Simulation summary

crystal, space group, case, method, DOS within ~0.4 eV of E_F [states/eV per atom]
WMoAl10, P312, -, PBEsol, 0.192
2H-TaSe₂, "P6₃/mmc, No. 194", "iodine-for-selenium substitution (I_{Se}), 1 in every 16 substituted", rVV10, 0.579